Calculated properties

compound & space group & case & theory & remark & result \\
\hline
am-In$_2$O$_3$ & - & In atom (bonded to 5 O; 3.32 Å from the defect) at interstitial H (charge +1; as a hydroxyl; nearest metals In at 2.5 Å, In at 2.6 Å, In at 2.9 Å, In at 3.1 Å and In at 3.3 Å) & r2SCAN & not checked against measurements; a learned potential made the glass; the structure isn't a minimum in HSE06; without the cell's charged background, about 0.2 eV higher per unit of positive charge; with the core hole its sign may differ & initial-state ΔBE(In 1s) vs. the In mean in the defect-free film 0.30 eV; initial-state In 1s core-level binding energy shift relative to the same atom in the defect-free structure 0.16 eV \\
amorphous SiO$_2$ bearing 4.1 OH groups per square nanometer & - & C atom (in a molecule with no bond to the surface; bonded to H and 2 O) of intact adsorbed HCOOH, surface coverage 0.69 nm⁻² & PBEsol ΔSCF on r2SCAN+rVV10 geometries & not checked against measurements; one small patch, and a learned potential made the glass; the surface is metastable, as it has a lower form; less sure, as electrons probably drifted into a level that the hole pulls down & E$_B$(C 1s) − E$_B$(C 1s of gaseous HCOOH, site bonded to H and 2 O) -0.25 eV \\
gaseous SiFBr2⁺ & - & singlet, cation of: dibromofluorosilyl radical & ωB97X-D3(BJ) & - & zero-point vibrational energy 0.167 eV \\
gas-phase reaction MoCl4(thf)2 + SiH4 → MoHCl3(thf)2 + SiH3Cl & - & thf: tetrahydrofuran & transition-state theory on ωB97M-V//PBE0-D3(BJ) & not checked against measurements; oxidative addition wasn't searched & log10 of the pseudo-first-order rate constant in s⁻¹ at 100 Pa of co-reactant and 200 °C -5.8; log10 of the pseudo-first-order rate constant in s⁻¹ at 100 Pa of co-reactant and 300 °C -4.4; log10 of the pseudo-first-order rate constant in s⁻¹ at 100 Pa of co-reactant and 400 °C -3.3 \\
ordered Ga$_{0.125}$Al$_{0.875}$N & Cm & Ru at the Ga position (Ru$_\text{Ga}$), alloy with ordered site occupancies & r2SCAN with HSE06 band edges & such peaks were too low in GaN & emission peak energy for radiative hole capture in charge state 0 2.19 eV \\
pristine (100) surface of TiN & - & reaction [C6H6N]* + WF6 → F* + [C6H6N]WF5 at a full inhibitor layer of aniline (bound by aniline → C6H6N* + ½ H2; 4.5 per nm²), 1.78 nm² slab cell, gas phase at 10 Pa & transition-state theory on r2SCAN+rVV10 & not checked against measurements; from a constrained structure, not a true saddle; other bonds change too; the top may be a constrained point on the way into the layer; with estimated vibrations & log₁₀ of the Arrhenius prefactor for the surface reaction starting from the adsorbed state, in s⁻¹, at 400 °C 12.2; log10 of the forward rate constant from the adsorbed state (s⁻¹) at 400 °C 0.0 \\
pair of neutral Na and Sb atoms in vacuum & - & lowest-lying state found, unrestricted orbitals & scalar-relativistic ωB97M-V & unlike r2SCAN's & N$_α$ − N$_β$ at R = 1.6 Å 0.00 \\
hydroxylated rutile SnO2(110), with 4.7 terminal OH and 4.7 bridging OH per nm², after adsorbing 0.8 HCl per nm² & - & removal of one surface atom as H2O(g), 1.29 nm² cell & HSE06//r2SCAN+rVV10 & not checked against measurements; an upper bound; sensitive to the slab's thickness & ΔE$_{rem}$ (minimum over sites found, any ligands supplied by the surface) 0.52 eV \\
gaseous AlH(OEt) & - & name: ethoxohydridoaluminium & ωB97M-V//ωB97X-D3(BJ) & - & energy of the optimised cation relative to the vertically ionised molecule -0.95 eV; negative-ion energy change on relaxing from the neutral's geometry -0.37 eV \\
4H-SiC & P6$_3$mc & Cr at the Si position (Cr$_\text{Si}$), 4H polytype, charge -2, spin 2, on the quasi-cubic site of Si, about C3v symmetry, nucleus: Cr with 4 C at 2.05 to 2.07 Å, part of the defect and with the most spin & HSE06 & not checked against measurements & C$_Q$(⁵³Cr) -42.6 MHz; η$_Q$ 0.00 \\
reaction Si(OH)$_3$(CH$_3$) + HF → SiF(OH)$_2$(CH$_3$) + H$_2$O in aqueous solution & - & pure water as a continuum only, non-dissociated solutes at 1 mol/L & ωB97M-V/SMD//B3LYP-D4 & checked against only a few measurements; the continuum hydrates HF too weakly & ΔG$_{rxn}$ at 25 °C -39.5 kJ/mol; electronic energy difference ΔE$_{el}$ (products minus reactants) -47.2 kJ/mol \\
additional ruthenium atom in the amorphous TiB$_2$ matrix & - & geometry-optimized from the largest cavities, site average & r2SCAN & not checked against measurements; a learned potential made the glass; the glass settled further at some sites & solution energy with respect to elemental bulk Ru -1.06 eV \\
aqueous ligand exchange [Al(H$_2$O)$_6$]³⁺ + C$_4$H$_5$NO$_4$²⁻ → [Al(C$_4$H$_5$NO$_4$)(H$_2$O)$_3$]⁺ + 3 H$_2$O & - & ligand, in any protonation state: L-aspartate & DLPNO-CCSD(T)/CBS//B3LYP-D4 plus ωB97M-V/SMD solvation with no outer waters & the same calculation in ωB97M-V/SMD missed its lab check; the method's mean absolute error on like measurements is 9.5 log units & base-10 logarithm of the binding constant K at 25 °C 33.0 \\
peroxo species hosting self-trapped holes (charge state +2) in amorphous In-Ga-Zn-O (cation composition 2:1:3) & - & on atoms within a few Å of an O site at the top of the valence band, originally bonded to Zn at 1.88 Å, Zn at 1.91 Å, Zn at 1.93 Å, Zn at 1.99 Å, Fermi level at the conduction band minimum, against the perfect film & DD-PBE0 & a learned potential made the glass; not checked against measurements, and a related check on crystals missed; one site in one model & defect formation energy E^f[X^q] for q = +2 3.34 eV \\
am-InGaZnO$_4$ & - & In atom (bonded to 6 O; 3.98 Å from the defect) at an O vacancy holding one H (charge -1; as H on metal; the missing O was bonded to 3 In and 1 Ga; nearest metals Ga at 1.5 Å, Zn at 1.9 Å, Ga at 2.2 Å, Zn at 3.2 Å and Ga at 3.3 Å) & r2SCAN & such values missed their lab check, which had only other elements; a learned potential made the glass; metals trap two of the electrons, and in HSE06 such forms are almost never as stable as charge +1; the sign means little, as η is near 1 & ¹¹⁵In quadrupolar coupling constant C_Q 144 MHz; asymmetry parameter η of the electric field gradient tensor 0.94 \\
W substituting for In, with H added, near the a-Al$_2$O$_3$/a-In$_3$GaZn$_2$O$_8$ interface & - & in the amorphous In$_3$GaZn$_2$O$_8$, 2.5 Å away from interface 1 & HSE06 & one site in one model; a metastable level; the glass itself may hold the carrier; includes a wider rearrangement of the stack; this method missed its lab check & Fermi level above the amorphous In$_3$GaZn$_2$O$_8$ VBM at which charge states +3 and +2 have equal formation energy 1.91 eV \\